With HSE06, we obtain for (N$_{2}$)_i in amorphous In–Ga–Zn–O (In:Ga:Zn = 3:1:2) (averaged over sites neighbouring voids) (remark: a learned potential made the glass; not checked against measurements; a lower hop is often missed; one hop doesn't show how mobile it is) a lowest single-hop diffusion barrier for N$_{2}$ (q = 0) of 1.67 eV. With HSE06, we obtain for hydrogen interstitial (H_i) in amorphous In-Zn oxide with In:Zn = 5:1 (site with 2 In neighbours, averaged over 12 sites) (remark: a learned potential made the glass; not checked against measurements; in r2SCAN it would probably ionise first at some sites; a larger cell would probably lower r2SCAN's barrier at some sites) a lowest single-jump barrier, M–H → M′–H, charge -1 of 0.88 eV.